First-principles data

1. α-cristobalite SiO2(101) with 4.9 single silanols per nm², reaction O-SiH(NMe2)2* + NH3 → O-Si(NH2)(NMe2)2* + H2 (co-reactant's ligand exchange; following O-H* + SiH(NMe2)3 → O-SiH(NMe2)2* + HNMe2; the grafted Si is bonded to one O of the surface), 1.63 nm² cell: HSE06-D3(BJ)//r2SCAN+rVV10 (remark: not checked against measurements; includes a rearrangement after desorption) energy change on desorption of the product molecule (adsorbed → gas) -0.42 eV